{"formula": "Pb3Zn2S5", "sg": "C2/m", "xc": "PBEsol", "atomic volume [Å³ per atom]": 24.2}
{"formula": "MgIr2O6", "sg": "P4_2/mnm", "case": "neutral missing iridium atom, periodic cell with 36 atoms", "xc": "r2SCAN", "density of electronic states g(E) within roughly 0.4 eV on either side of the Fermi level [states/eV per atom]": 0.468}
{"formula": "(001)-oriented MgB4 surface", "sg": "Pnma", "case": "3.7 Å thick film", "xc": "HSE12s", "remark": "doubtful", "E_vac − EF [eV]": 3.85}
{"formula": "TiSi2", "sg": "P3_212", "case": "arsenic-for-titanium substitution, on 1 of 9 sublattice sites", "xc": "mBEEF", "remark": "doubtful: it includes the strain energy of another functional's geometry", "substitution energy [eV]": 3.96}
{"formula": "MnCo4Ge6", "sg": "I-42m", "xc": "r2SCAN", "density of electronic states g(E) within roughly 0.4 eV on either side of the Fermi level [states/eV per atom]": 0.336, "spin polarisation of the electronic states near the Fermi level [%]": -9.02, "largest atomic spin magnetic moment [μ_B]": 4.365}
{"formula": "KNaHgTe2", "sg": "I-4m2", "case": "neutral tellurium antisite on the mercury site, periodic cell with 25 atoms", "xc": "r²SCAN+D4", "calculated largest gap near EF [eV]": 1.063, "calculated energy of the lowest unoccupied state relative to the highest occupied state [eV]": 1.063}
{"formula": "Y2GeCl2", "sg": "R-3m", "xc": "r²SCAN+D3(BJ)", "atomic volume [Å³ per atom]": 26.3}
{"formula": "Na2IrO4", "sg": "C2/m", "xc": "HSE06", "largest atomic spin magnetic moment [μ_B]": 0.517}